First-principles data

Crystal, Symmetry, Case, Method, Result
trigonal GeSi3O8, "P3, No. 143", -, HSE06+D3(BJ), calculated smallest valence-to-conduction band gap at the same k-point 6.674 eV
monoclinic AlInN2, "Cm, No. 8", "(001)-plane biaxial strain: +1.5%, cell clamped out of plane", LDA, hole effective mass (harmonic mean over directions) 0.373 m₀
tetragonal LaCuTi2O6, "P4/mmm, No. 123", -, PBE, elastic modulus C33 291.5 GPa; elastic modulus C44 39.60 GPa
rhombohedral Li2NbBiO6, "R3, No. 146", -, MACE-MPA-0 (machine-learned potential), cell volume per atom 12.4 Å³ per atom